Task: estimate the r2SCAN+rVV10 result for a surface O atom (bonded to 4 Zn; 0.2 Å below the adsorbate-free surface's top heavy atom) beside the adsorbed product of the step Si2Cl6 → SiCl3* + SiCl3* (SiCl3 = trichlorosilyl) on pristine (101̄0)-oriented slab of wurtzite-phase ZnO (surface coverage 0.75 nm⁻²) (remark: the product may have lower forms).
Answer: minimum O–Zn bond length 1.88 angstrom and largest bonded O–Zn distance 2.17 angstrom